Compound & Space group & Functional & Computed band gap [eV] \\
\hline
Na₂Sc₂RhO₆ & No. 12 & HSE06 & 1.80 \\
Mg5SnCl12 & C2/m & r2SCAN+rVV10 & 3.70 \\